Calculated properties

a freestanding (111)-oriented ZrO2 thin film 10 cation layers thick, cut from the ferroelectric orthorhombic Pca2_1 phase (c-axis polarization, 46 Å² cell, 4 H2O added to each surface, 1 H⁺ relocated from the positively poled to the negatively poled surface) was studied in PBEsol on r²SCAN+rVV10 geometries (remark: not checked against measurements; some molecules are loosely bound and turn easily; sensitive to the arrangement of H), where its vacuum level at the polarization's positive face minus that at its negative face equals 0.98 eV.

Within r²SCAN on r²SCAN+rVV10 geometries, a free-standing (101) film of 8 cation layers cut from polar orthorhombic (Pca21) HfO2 (polar axis c, with 3 × (O added as a peroxide) on each face per 36 Å² cell) (remark: not checked against measurements; it may have no barrier to the lower form; only metastable) is found to have a vacuum level at the polarization's positive face minus that at its negative face of -2.88 eV.

a freestanding (100)-oriented Hf0.5Zr0.5O2 thin film 6 cation layers thick, cut from the ferroelectric orthorhombic Pca2_1 phase (c as the polar axis, Hf layers alternating with Zr layers, each surface carrying 1 adsorbed HF per 26 Å²) was studied in r²SCAN+rVV10 (remark: not checked against measurements; sensitive to the arrangement of H), where its vacuum level at the polarization's positive face minus that at its negative face equals -0.22 eV and its change in ionisation energy from the bare film (from the bulk band edge, mean of both faces) equals 0.14 eV.